DFT results

compound  symmetry  case  method  shortest Ni–S bond length, q = +2 [Å]  shortest Ni–S bond length, q = +1 [Å]
Zn4SeS3  P-43m  interstitial Ni, an ordered alloy  DD-RSH-CAM  2.57  2.35